{"formula": "TaNbW2As8", "sg": "Cm", "case": "-1% biaxial strain in the (100) plane", "xc": "PET-MAD-S 1.6 (machine-learned potential)", "energy relative to the unstrained cell [meV/atom]": 2.564, "mean in-plane stress, positive in tension [GPa]": -2.332}
{"formula": "Y2Re4SiGeC2", "sg": "Amm2", "case": "-0.8% biaxial strain in the (001) plane", "xc": "PBEsol", "density of states within about 0.2 eV of the Fermi level [states/eV per atom]": 0.468, "energy relative to the unstrained cell [meV/atom]": 2.182, "mean in-plane stress, positive in tension [GPa]": -2.714}
{"formula": "ZnSnPAs", "sg": "R3m", "xc": "PBEsol", "density of states within about 0.2 eV of the Fermi level [states/eV per atom]": 0.126}
{"formula": "rhombohedral CrMoC2", "sg": "R-3m, rhombohedral", "case": "ε_biax = -2% in the (0001) plane", "xc": "rSCAN", "magnetic moment [μB per atom]": 0.49}
{"formula": "monoclinic SnGe5Se2Te4", "sg": "Cm, monoclinic", "case": "uniaxially strained by +1% along [001]", "xc": "PET-OMat-S (machine-learned potential)", "energy relative to the unstrained cell [meV/atom]": 0.568, "uniaxial stress, positive in tension [GPa]": 0.624}
{"formula": "orthorhombic SnMoS4", "sg": "Imma, orthorhombic", "xc": "PBEsol", "volume [Å³ per atom]": 21.8}
{"formula": "cotunnite-type lead fluoride", "case": "ε_biax = +1.2% in the (001) plane", "xc": "PBEsol", "lowest optical phonon at the zone centre (negative if imaginary) [cm⁻¹]": 23.74, "mean electronic relative permittivity": 3.682, "long-wavelength refractive index (mean over directions)": 1.919, "measured": "unstrained PbF2 (Pnma): refractive index 1.847 (at 589 nm, cation coordination 9, mean if anisotropic); unstrained PbF2 (phase not stated): electronic permittivity 3.08"}
{"formula": "rhombohedral Ti2Nb2MoC5", "sg": "R-3m, rhombohedral", "xc": "LDA", "density of states within about 0.2 eV of the Fermi level [states/eV per atom]": 0.325}
{"formula": "tetragonal In2BP2Sb", "sg": "I4mm, tetragonal", "xc": "PET-OMat-S (machine-learned potential)", "volume [Å³ per atom]": 26.1}
{"formula": "monoclinic B4PAsSb2", "sg": "Cm, monoclinic", "xc": "PBEsol", "volume [Å³ per atom]": 15.1}
{"formula": "rhombohedral Sc4Al3N7", "sg": "R-3m, rhombohedral", "case": "ε_biax = -4.5% in the (0001) plane", "xc": "r2SCAN", "volume [Å³ per atom]": 9.3}
{"formula": "monoclinic In2GeSiO7", "sg": "Cm, monoclinic", "case": "ε_biax = +1.5% in the (001) plane", "xc": "HSE06@PBE", "computed smallest direct gap [eV]": 4.125}
{"formula": "Ge4S7Se", "sg": "P3m1", "case": "+1% biaxial strain in the (0001) plane", "xc": "PBE+D3(BJ)", "lattice constant a [Å]": 3.468, "lattice constant c [Å]": 22.93, "density [g/cm³]": 4.128, "mean distance to the nearest neighbour [Å]": 2.441, "shortest distance from S to its first shell of neighbours [Å]": 2.432, "longest distance from S to its first shell of neighbours [Å]": 2.436}
{"formula": "monoclinic GeSSe", "sg": "C2, monoclinic", "xc": "PBEsol", "volume [Å³ per atom]": 25.1}
{"formula": "monoclinic Bi4AsO4I", "sg": "C2/m, monoclinic", "xc": "MACE-MPA-0 (machine-learned potential)", "shear modulus (Hill average) [GPa]": 26.25, "Young's modulus (Hill average) [GPa]": 65.50}
{"formula": "orthorhombic silver sulfate", "sg": "Fddd, orthorhombic", "xc": "PBE+D3(BJ)", "lowest optical phonon at the zone centre (negative if imaginary) [cm⁻¹]": 21.35, "mean electronic relative permittivity": 3.620, "long-wavelength refractive index (mean over directions)": 1.903, "measured": "refractive index 1.758"}